Computed values

r²SCAN+SOC predicts that the (100) surface of Ba2MgF6 (I4/mmm) (6.0 Å film) (remark: doubtful: it includes the strain energy of another functional's geometry) has a surface energy of 0.68 J/m2.
r²SCAN predicts that the (010) surface of TiW2NbO8 (Imm2) (3.4 Å film) has a surface energy of 1.24 J/m2.
r²SCAN predicts that the (110) surface of YScN2 (I41/amd) (13.3 Å film) has a surface energy of 2.33 J/m2.
PBEsol gives the (001) surface of CaGaAl2 (Pnma) (16.9 Å film) a surface energy of 0.95 J/m2.
PBEsol gives the (110) surface of Ca2AgIn (Fm-3m) (7.9 Å film) a surface energy of 0.73 J/m2.
r²SCAN gives monoclinic Al2Ge2O7(010) surface (P2_1/c) (9.6 Å thick) a surface energy of 1.21 J/m2.
HSE06 predicts that the (001) surface of Sr2CrN3 (P-1) (18.1 Å film) has a surface energy of 0.88 J/m2.
r²SCAN+D4 predicts that tetragonal CdHg4Se2Te3(100) surface (I-4m2) (9.0 Å thick) (remark: doubtful: it includes the strain energy of another functional's geometry) has a surface energy of 0.25 J/m2.
BEEF-vdW predicts that the (110) surface of MgRuCoSi (F-43m) (6.2 Å film) (remark: doubtful: it includes the strain energy of another functional's geometry) has a surface energy of 1.73 J/m2.
r²SCAN+rVV10 gives monoclinic Sr2Ni2As2N(010) surface (C2/m) (9.9 Å thick) a surface energy of 1.22 J/m2.
EAM (force field) gives tetragonal Ta3Mo(100) surface (P4/nmm) (9.7 Å thick) a surface energy of 2.42 J/m2.
PET-MAD-S 1.6 (machine-learned potential) gives the (100) surface of Zr5Cu2Al (I4/mmm) (10.7 Å film) a surface energy of 1.77 J/m2.
PET-MAD-S 1.6+D3(BJ) (machine-learned potential) predicts that orthorhombic ordered Mg0.5Hg0.5Se(100) surface (Pna2_1) (11.1 Å thick) has a surface energy of 0.43 J/m2.
r²SCAN predicts that cubic RbNa2Bi(110) surface (Fm-3m) (11.3 Å thick) has a surface energy of 0.28 J/m2.
PBEsol+U predicts that the (101) surface of Cu2ZnBr4 (I-42m) (14.9 Å film) (remark: doubtful: it includes the strain energy of another functional's geometry) has a surface energy of 0.11 J/m2.
PBEsol gives triclinic LiCl2(100) surface (P-1) (17.5 Å thick) a surface energy of 0.13 J/m2.
PET-OMat-S (machine-learned potential) gives the (110) surface of W2IrPt (P4/mmm) (5.8 Å film) a surface energy of 3.08 J/m2.
r²SCAN+rVV10 predicts that the (001) surface of Ni4CuSe8 (F-43m) (4.9 Å film) has a surface energy of 0.48 J/m2.
r²SCAN gives cubic NiAlP(110) surface (F-43m) (11.5 Å thick) a surface energy of 1.16 J/m2.
r²SCAN gives rhombohedral RbLaSe2(11-20) surface (R-3m) (8.8 Å thick) a surface energy of 0.58 J/m2.
WC predicts that the (100) surface of RhPd8 (I4/mmm) (8.2 Å film) (remark: doubtful: it includes the strain energy of another functional's geometry) has a surface energy of 2.09 J/m2.
r²SCAN gives monoclinic Pb3Se2Te(110) surface (P2/m) (11.4 Å thick) a surface energy of 0.37 J/m2.
r²SCAN gives the (010) surface of Hf2WIrO8 (Cmm2) (10.2 Å film) a surface energy of 0.81 J/m2.
MACE-MPA-0 (machine-learned potential) predicts that rhombohedral Fe2Ni5(11-20) surface (R-3m) (4.9 Å thick) has a surface energy of 2.43 J/m2.
r²SCAN gives orthorhombic VRh2(001) surface (Pnma) (15.3 Å thick) a surface energy of 2.41 J/m2.
r²SCAN gives the (010) surface of Cs2PdAuO4 (Amm2) (7.8 Å film) a surface energy of 0.20 J/m2.
WC predicts that tetragonal Nb4VMn5(110) surface (P4/mmm) (4.2 Å thick) (remark: doubtful: it includes the strain energy of another functional's geometry) has a surface energy of 2.76 J/m2.
optB86b-vdW gives the (110) surface of RuIrO4 (I41md) (8.9 Å film) (remark: doubtful: it includes the strain energy of another functional's geometry) a surface energy of 2.21 J/m2.
BLYP gives the (10-10) surface of MgAu2AgAl2 (P-3m1) (15.5 Å film) (remark: doubtful: it includes the strain energy of another functional's geometry) a surface energy of 0.62 J/m2.
PET-OMAD-S (machine-learned potential) predicts that the (111) surface of Sr (Im-3m) (8.1 Å film) has a surface energy of 0.39 J/m2.
LDA gives trigonal TiV3C2P2(11-20) surface (P3m1) (7.6 Å thick) (remark: doubtful: it includes the strain energy of another functional's geometry) a surface energy of 3.05 J/m2.
PET-OMat-S (machine-learned potential) predicts that orthorhombic VCr3(110) surface (Cmcm) (9.3 Å thick) has a surface energy of 3.26 J/m2.